formula	system	method	mean lateral stress (at the highest normal stress, tension positive) [GPa]
perfect crystal of hcp Ru	tensile strain along the normal of (10-13), 0 K, laterally clamped with no shear, minimum cell that admits no slip	r2SCAN meta-GGA	18.6